Computed values

CCHC(C)CHC adsorbed on Ru(10-11) | optB88-vdW//rev-vdW-DF2 (remark: the same calculation in rev-vdW-DF2 missed its lab check) | formation energy with CH4(g) and H2(g) as reference states: 5.51 eV